Calculated properties

Q: What does DFT (PBE) give for the MoN (101) surface in I4/mmm (film thickness 11.0 Å)?
A: The surface formation energy is 1.93 J/m².

Q: What does DFT (PBE) give for the Na₂SeO₄ (010) surface in Fddd (film thickness 5.2 Å)?
A: The surface formation energy is 0.24 J/m².

Q: What does r2SCAN+rVV10 give for the AlInPAs (112̄0) surface in R3m (film thickness 8.1 Å) (remark: doubtful: it includes the strain energy of another functional's geometry)?
A: The surface formation energy is 0.79 J/m².

Task: estimate the DFT-LDA result for the (110) surface of KHg2 in Imma (4.3 Å film) (remark: doubtful: it includes the strain energy of another functional's geometry).
Answer: surface formation energy 0.44 J/m²

Q: What does DFT (PBEsol) give for the CrTiH (010) surface in Amm2 (film thickness 8.0 Å) (remark: doubtful: it includes the strain energy of another functional's geometry)?
A: The surface formation energy is 2.34 J/m².

Q: What does DFT (PBE) give for the cubic TiH₂ (111) surface (film thickness 7.7 Å)?
A: The surface formation energy is 1.30 J/m².

Q: What does MACE-MPA-0 (machine-learned potential) give for the FeZrRbAs₂ (100) surface in I4̄m2 (film thickness 8.4 Å)?
A: The surface formation energy is 0.71 J/m².

Q: What does RPBE give for the AgZn₂Sr (110) surface in P4/mmm (film thickness 12.1 Å) (remark: doubtful: it includes the strain energy of another functional's geometry)?
A: The surface formation energy is 0.08 J/m².

Task: estimate the DFT (PBE) result for the (001) surface of rock-salt ScN in Fm-3m (6.7 Å film) (remark: doubtful: it includes the strain energy of another functional's geometry).
Answer: surface formation energy 1.15 J/m²

Q: What does DFT (PBEsol) give for the TiHf₂CN₂ (112̄0) surface in P3m1 (film thickness 6.3 Å)?
A: The surface formation energy is 3.33 J/m².

Q: What does PET-MAD-S 1.6 (machine-learned potential) give for the GaIn₂AsP₂ (010) surface in Cc (film thickness 18.5 Å)?
A: The surface formation energy is 0.66 J/m².

Task: estimate the DFT (PBEsol) result for the Ta₂ZrC₃ (101̄0) surface in P3̄m1 (film thickness 5.5 Å).
Answer: surface formation energy 4.02 J/m²

Q: What does DFT (PBE) give for the In₂Au (111) surface in Fm3̄m (film thickness 15.5 Å)?
A: The surface formation energy is 0.47 J/m².

Task: estimate the DFT-LDA result for the W₃TaSi₈ (010) surface in Cmmm (film thickness 7.9 Å) (remark: doubtful: it includes the strain energy of another functional's geometry).
Answer: surface formation energy 2.72 J/m²

Q: What does SevenNet-l3i5 (machine-learned potential) give for the ZrHfO₄ (010) surface in P2₁/m (film thickness 5.4 Å)?
A: The surface formation energy is 1.41 J/m².

Task: estimate the PBE+D3(BJ) result for the Zn₂MgO₃ (100) surface in C2/m (film thickness 13.4 Å) (remark: doubtful: it includes the strain energy of another functional's geometry).
Answer: surface formation energy 2.16 J/m²